Calculated properties

Calculations on N on O's site next to N on O's site in rutile SnO2 [P42/mnm] (charge +2, spin 1, about C1 symmetry, nucleus: N with 1 N at 1.28 Å and 2 Sn at 2.12 to 2.34 Å, part of the defect and with the most spin) with DD-PBE0 on HSE06 geometries (remark: the sign means little, as η is near 1) yield a quadrupole coupling eQVzz/h of ¹⁴N of 0.71 MHz.

Calculations on a nearest-neighbor Li_Al–v_N pair in AlN (aluminum nitride) (charge 0, spin 1/2, about Cs symmetry, nucleus: N with 4 Al at 1.85 to 1.91 Å, 1.85 Å from the atom with the most spin, mean of 2 alike, the lower in isotropic coupling's size of 2 such) with r2SCAN on HSE06 geometries yield a quadrupole coupling eQVzz/h of ¹⁴N of 0.48 MHz and a net spin on the atom (in its Voronoi cell) of 0.029 electrons.

With r2SCAN on HSE06 geometries, we obtain for a nearest-neighbor Al_Si–N_O pair in sinoite (Si₂N₂O) (charge 0, spin 1, about C1 symmetry, nucleus: N with 1 Si at 1.75 Å and 1 Al at 1.88 Å, part of the defect and with the most spin) a quadrupole coupling eQVzz/h of ¹⁴N of -4.77 MHz and a net spin on the atom (in its Voronoi cell) of 1.578 electrons.

Calculations on a nearest-neighbor N_O–S_O pair in baddeleyite-type HfO₂ (charge 0, spin 1/2, on the O site with 4 Hf at a mean 2.20 Å and the O site with 3 Hf at a mean 2.08 Å, about C1 symmetry, nucleus: N with 4 Hf at 2.14 to 2.33 Å, part of the defect and with the most spin) with r2SCAN on HSE06 geometries (remark: this charge is never the stable one) yield a quadrupole coupling eQVzz/h of ¹⁴N of 3.59 MHz and a net spin on the atom (in its Voronoi cell) of 0.435 electrons.

With r2SCAN on HSE06 geometries, we obtain for Ir on Ga's site in wurtzite GaN [P63mc] (charge +1, spin 1/2, about Cs symmetry, nucleus: N with 3 Ga at 1.94 to 1.99 Å and 1 Ir at 1.99 Å, 1.99 Å from the atom with the most spin, mean of 2 alike) a quadrupole coupling eQVzz/h of ¹⁴N of 1.11 MHz and a net spin on the atom (in its Voronoi cell) of 0.119 electrons.

With HSE06, we obtain for a nearest-neighbor Ti_Si–Nᵢ pair in 4H-SiC [P6₃mc] (4H polytype, charge 0, spin 1/2, on the quasi-cubic site of Si, about Cs symmetry, nucleus: N with 1 C at 1.34 Å, 1 Si at 1.67 Å and 1 Ti at 1.92 Å, part of the defect and with the most spin) (remark: the sign means little, as η is near 1) a quadrupole coupling eQVzz/h of ¹⁴N of 1.98 MHz and a field-gradient asymmetry η of 0.97.

Calculations on Bi_Si in beta-Si₃N₄ (charge -2, spin 1/2, about Cs symmetry, nucleus: N with 2 Si at 1.66 to 1.67 Å and 1 Bi at 2.39 Å, 2.39 Å from the atom with the most spin, mean of 2 alike) with r2SCAN on HSE06 geometries yield a quadrupole coupling eQVzz/h of ¹⁴N of -1.88 MHz and a net spin on the atom (in its Voronoi cell) of 0.099 electrons.

Calculations on B_N in zinc-blende BN (charge 0, spin 1, about Cs symmetry, nucleus: N with 4 B at 1.56 to 1.57 Å, 2.53 Å from the atom with the most spin, mean of 2 alike) with r2SCAN on HSE06 geometries (remark: the ground state is unsure) yield a quadrupole coupling eQVzz/h of ¹⁴N of -0.20 MHz and a net spin on the atom (in its Voronoi cell) of 0.051 electrons.

With r2SCAN on HSE06 geometries, we obtain for a nearest-neighbor N_O–v_O pair in theta-Al₂O₃ (charge 0, spin 1/2, on the O site with 3 Al at a mean 1.83 Å and the O site with 4 Al at a mean 1.93 Å, about Cs symmetry, nucleus: N with 4 Al at 1.83 to 1.92 Å, part of the defect, 4.12 Å from the atom with the most spin) (remark: this charge is never the stable one) a quadrupole coupling eQVzz/h of ¹⁴N of 1.28 MHz and a net spin on the atom (in its Voronoi cell) of 0.043 electrons.

With PBEsol on HSE06 geometries, we obtain for a nearest-neighbor N_O–Si_Zr pair in baddeleyite (ZrO₂) (charge +2, spin 1/2, on the O site with 3 Zr at a mean 2.09 Å, about C1 symmetry, nucleus: N with 1 O at 1.36 Å, 1 Si at 1.84 Å and 1 Zr at 2.24 Å, part of the defect and with the most spin) (remark: the sign means little, as η is near 1) a quadrupole coupling eQVzz/h of ¹⁴N of -4.65 MHz.

With r2SCAN on HSE06 geometries, we obtain for a nearest-neighbor Ge_Ga–N_O pair in monoclinic Ga₂O₃ (charge +1, spin 1/2, on the Ga site with 4 O at a mean 1.84 Å and the O site with 3 Ga at a mean 1.87 Å, about C1 symmetry, nucleus: N with 1 Ge at 1.83 Å and 2 Ga at 1.91 to 2.01 Å, part of the defect and with the most spin) a quadrupole coupling eQVzz/h of ¹⁴N of 3.48 MHz and a net spin on the atom (in its Voronoi cell) of 0.841 electrons.